Simulation summary

Formula & Case & Functional & Remark & ΔE w.r.t. AbBcBbA BcCaCcB stacking [meV per unit cell] & van der Waals gap (distance between facing atomic planes) [Å] & Electrostatic potential jump from the vacuum below to the vacuum above [mV] & Interlayer shear mode frequency in the rigid-layer approximation [cm-1] & LB mode frequency (rigid-layer approximation) [cm-1] \\
\hline
bilayer of MoSiGeN4 (N-Ge-N-Mo-N-Si-N from the bottom) on MoSi2N4 in AbBcBbA CaAbAaC stacking & sites lettered from the bottom, anions in capitals, strained to a common lattice & optB86b-vdW & not checked against measurements & 4.73 & 2.948 & 476.7 & 16.2 & 31.2 \\